{"formula": "amorphous ternary oxide containing indium and gallium in a mole ratio of 1 to 2", "case": "Ga atom (neighbours O at 1.83, 1.84 and 1.87 Å; H at 1.62 Å; nearest metal Ga at 3.00 Å; 1.44 Å from the defect) at an O vacancy holding one H (charge -1; as H on metal; the missing O was bonded to 1 In and 3 Ga; nearest metals Ga at 1.4 Å, Ga at 2.0 Å, Ga at 2.3 Å, In at 3.1 Å and Ga at 3.3 Å)", "xc": "LAK ΔSCF on r2SCAN geometries", "remark": "not checked against measurements; a learned potential made the glass; metals trap two of the electrons, and in HSE06 such forms are almost never as stable as charge +1; without the cell's charged background, about 0.2 eV higher per unit of positive charge", "core-level Ga 2p binding-energy shift (relative to its element's mean in the defect-free film) [eV]": 0.08}
{"formula": "Si3N4 on polar-face Al0.25Ga0.75N", "case": "Ga atom (bonded to 3 N at 1.95 to 2.02 Å; 1.8 Å from the defect's centre; 4.0 Å into the Al0.25Ga0.75N from the interface at the N face (000-1) of Al0.25Ga0.75N) at an N vacancy (charge -1; 3.3 Å into the Al0.25Ga0.75N from the interface at the N face (000-1) of Al0.25Ga0.75N) in a stack", "xc": "r2SCAN ΔSCF on HSE06 geometries", "remark": "atoms' shifts narrowly missed their lab check; one small model of the interface", "core-level Ga 2p binding-energy shift (relative to the mean line inside the Al0.25Ga0.75N without the defect) [eV]": -0.40}
{"formula": "SiO2/GaN(1-100)", "case": "Ga atom (bonded to 2 O at 1.78 to 2.12 Å and 2 N at 1.93 to 1.94 Å; 2.1 Å from the defect's centre; 0.6 Å into the GaN from the interface) at an N vacancy (charge +1; 0.6 Å into the GaN from the interface) in a stack", "xc": "PBEsol ΔSCF on HSE06 geometries", "remark": "atoms' shifts narrowly missed their lab check; one small model of the interface; atoms move off their sites", "core-level Ga 2p binding-energy shift (relative to the same atom without the defect) [eV]": 0.95, "initial-state part of the Ga 2p shift (relative to the same atom without the defect) [eV]": 0.92, "final-state (screening) part of the Ga 2p shift (relative to the same atom without the defect) [eV]": 0.03}
{"formula": "amorphous In-Ga oxide (In:Ga = 1:5)", "case": "Ga atom (with a share of the trapped electrons; neighbours O at 1.96, 1.97, 2.00 and 2.05 Å; nearest metal Ga at 2.50 Å; 1.79 Å from the defect) at an O vacancy (charge 0; the missing O was bonded to 3 Ga; nearest metals Ga at 1.4 Å, Ga at 1.8 Å, Ga at 2.2 Å, Ga at 3.4 Å and Ga at 3.4 Å)", "xc": "r2SCAN ΔSCF", "remark": "not checked against measurements; a learned potential made the glass", "core-level Ga 2p binding-energy shift (relative to its element's mean in the defect-free film) [eV]": -0.39}
{"formula": "amorphous SiO2 on amorphous InGaZnO4", "case": "Ga atom (bonded to 4 O at 1.81 to 2.00 Å; 2.6 Å from the defect's centre; 4.6 Å into the amorphous InGaZnO4 from the interface) at a Ga vacancy with added 2 H (charge +1; 2.1 Å into the amorphous InGaZnO4 from the interface) in a stack", "xc": "HSE06 ΔSCF", "remark": "atoms' shifts narrowly missed their lab check; one small model of the interface; includes a wider rearrangement of the stack; an unsure alignment; atoms move off their sites", "core-level Ga 2p binding-energy shift (relative to the same atom without the defect) [eV]": 0.99}
{"formula": "a-In–Ga–Zn–O with cation ratio In:Ga:Zn = 1:3:6", "case": "Ga atom (neighbours O at 1.84, 1.88 and 1.95 Å; H at 1.54 Å; nearest metal Zn at 2.86 Å; 1.54 Å from the defect) at an O vacancy holding one H (charge -1; as H on metal; the missing O was bonded to 2 Ga and 1 Zn; nearest metals Ga at 1.7 Å, Zn at 1.9 Å, Ga at 2.5 Å, Zn at 3.2 Å and Ga at 3.3 Å)", "xc": "r2SCAN ΔSCF", "remark": "not checked against measurements; a learned potential made the glass; it may ionize in a larger cell; metals trap two of the electrons, and in HSE06 such forms are almost never as stable as charge +1; without the cell's charged background, about 0.2 eV higher per unit of positive charge", "core-level Ga 2p binding-energy shift (relative to its element's mean in the defect-free film) [eV]": -0.02}
{"formula": "coherently strained Al0.25Ga0.75N on GaN(0001)", "case": "Ga atom (bonded to 1 H at 1.84 Å and 4 N at 1.98 to 2.04 Å; bonded to the added H; 4.2 Å into the Al0.25Ga0.75N from the interface at the Ga face (0001) of GaN) at interstitial H (charge -1; 4.8 Å into the Al0.25Ga0.75N from the interface at the Ga face (0001) of GaN) in a stack", "xc": "HSE06 ΔSCF", "remark": "atoms' shifts narrowly missed their lab check; one small model of the interface; the alloy is an ordered stand-in; includes this model's interface dipole", "core-level Ga 2p binding-energy shift (relative to the mean line inside the GaN without the defect) [eV]": -0.58}
{"formula": "a-In–Ga–Zn–O with cation ratio In:Ga:Zn = 1:3:2", "case": "Ga atom (neighbours O at 1.91, 1.91, 1.99, 2.06 and 2.12 Å; H at 1.88 Å; nearest metal Zn at 2.86 Å; 1.88 Å from the defect) at interstitial H (charge -1; as H on metal; nearest metals In at 1.9 Å, Ga at 1.9 Å, Zn at 2.0 Å, Ga at 3.1 Å and Ga at 3.3 Å)", "xc": "r2SCAN ΔSCF", "remark": "not checked against measurements; a learned potential made the glass; usually not the lowest form at this charge; without the cell's charged background, about 0.2 eV higher per unit of positive charge", "core-level Ga 2p binding-energy shift (relative to its element's mean in the defect-free film) [eV]": -0.27}
{"formula": "amorphous In-Ga-Zn oxide (In:Ga:Zn = 1:4:1)", "case": "Ga atom (with a share of the trapped electrons; neighbours O at 1.96, 2.01 and 2.03 Å; nearest metal Ga at 3.11 Å; 1.55 Å from the defect) at an O vacancy (charge 0; the missing O was bonded to 1 In and 3 Ga; nearest metals Ga at 1.5 Å, Ga at 2.0 Å, Ga at 2.4 Å, In at 2.5 Å and Ga at 3.2 Å)", "xc": "r2SCAN ΔSCF", "remark": "not checked against measurements; a learned potential made the glass", "core-level Ga 2p binding-energy shift (relative to its element's mean in the defect-free film) [eV]": -0.78}